At the transition-state theory on r2SCAN-D4//PBE0-D3(BJ) level, the gas-phase reaction FeCp2 + H2O → FeCp(OH) + CpH (remark: not checked against measurements; the products need a change of spin; the barrier from the reactants' complex may be much higher) shows a log10 of the pseudo-first-order rate coefficient (s⁻¹) at 200 °C under 100 Pa of the co-reactant of -15.9.